Simulation summary

the Fm3̄m Pd (111)/Fdd2 PdF₄ (100) interface was studied in r2SCAN+rVV10, where its shortest nearest-neighbor distance across the interface equals 2.05 Å and its dipole-induced potential shift at the interface equals -4.91 eV.
Within r2SCAN+rVV10, the Pm3̄m ErMg (110)/F4̄3m ZrCoBi (110) interface is found to have a shortest nearest-neighbor distance across the interface of 2.61 Å and a dipole-induced potential shift at the interface of 0.0717 eV.
the Fm3̄m NbN (100)/F4̄3m AlSb (100) interface was studied in r2SCAN+rVV10, where its shortest nearest-neighbor distance across the interface equals 1.91 Å and its dipole-induced potential shift at the interface equals -1.57 eV.
P4/mmm TiAl(101) on P21 HfZrO4(10-2) [ferroelectric hafnia (210)] was studied in r2SCAN+rVV10, where its shortest nearest-neighbor distance across the interface equals 2.06 Å and its dipole-induced potential shift at the interface equals 1.17 eV.
Within r2SCAN+rVV10, the Fd3̄m LiGa (110)/Ama2 Sr₂GeSe₄ (100) interface is found to have a shortest nearest-neighbor distance across the interface of 2.46 Å and a dipole-induced potential shift at the interface of 0.826 eV.
Within r2SCAN+rVV10, the P4₂/mnm RuO₂ (110)/Fm3̄m MgO (100) interface is found to have a shortest nearest-neighbor distance across the interface of 2.07 Å and a dipole-induced potential shift at the interface of 1.28 eV.
Within r2SCAN+rVV10, the P6/mmm YSi₂ (101̄0)/Pn3̄m Cu₂O (110) interface is found to have a shortest nearest-neighbor distance across the interface of 2.22 Å and a dipole-induced potential shift at the interface of 0.496 eV.
Within r2SCAN+rVV10, the C2/m Ni₃Sn₄ (001)/F4̄3m GaSb (100) interface is found to have a shortest nearest-neighbor distance across the interface of 2.31 Å and a dipole-induced potential shift at the interface of 0.109 eV.
the Fm3̄m VN (100)/Fddd Sc₂Te₃ (001) interface was studied in r2SCAN+rVV10, where its shortest nearest-neighbor distance across the interface equals 2.22 Å and its dipole-induced potential shift at the interface equals -0.864 eV.
the P6₃/mmc Lu (0001)/P6₃/mmc MoS₂ (0001) interface was studied in r2SCAN+rVV10, where its shortest nearest-neighbor distance across the interface equals 2.62 Å and its dipole-induced potential shift at the interface equals -1.58 eV.
Within r2SCAN+rVV10, the Fm3̄m Cu (110)/P4₂/nmc ZrO₂ (101) interface, fit 2 is found to have a shortest nearest-neighbor distance across the interface of 2.00 Å and a dipole-induced potential shift at the interface of 0.593 eV.
Within r2SCAN+rVV10, Pnma NiSi(001) on Pm-3m Na3OCl(100) is found to have a shortest nearest-neighbor distance across the interface of 1.67 Å and a dipole-induced potential shift at the interface of 2.40 eV.